First-principles data

[r2SCAN] Rh3Pt (C2/m): unscreened plasma energy of free electrons = 8.42 eV, least unscreened plasma energy over polarisations = 7.84 eV, lowest plasmon = 8.56 eV, plasmonic quality −ε1/ε2 at 633 nm = 1.3, sunlight absorbed by an opaque piece = 16 %, daylight through a 10 nm film = 11 %